crystal & case & method & remark & Al-O bond length in the transition state (breaking bond) [Å] & ν$_{imag}$ of the transition state (magnitude, slab frozen) [1/cm] & Q$_{ads}$^TS (Bader, net) [e] & change in forward activation energy on including zero-point energy [eV] \\
\hline
the reaction Al(acac)(CH3)2* → Al(CH3)2* + acac* on Pt(111) & acac: acetylacetonate & rev-vdW-DF2 & a reactant or product has no intact minimum; further bonds break past the saddle & 3.56 & 58 & 1.17 & -0.03 \\